{"formula": "InAl3P3As", "sg": "Pm", "xc": "PET-OMat-S (machine-learned potential)", "Debye temperature derived from elastic moduli [K]": 406.9}
{"formula": "ScPb2BiO6", "sg": "P21/c", "case": "(010) surface plane, 5.8 Å slab", "xc": "LDA", "electron affinity [eV]": 3.9}
{"formula": "HfVAu4", "sg": "P4/mmm", "case": "(110) surface, 7.4 Å film", "xc": "PBEsol+DMFT", "long-time d-shell moment in the paramagnet (maximum over sites) [μ_B]": 2.932, "maximum short-time (τ = 0) d-shell moment [μ_B]": 3.197}
{"formula": "ilmenite-type zinc metasilicate", "case": "Zn-site Ni, 1 in every 8 substituted", "xc": "GGA-PBEsol", "net μ_spin per cell [μ_B]": 2, "maximum local spin moment [μ_B]": 1.573}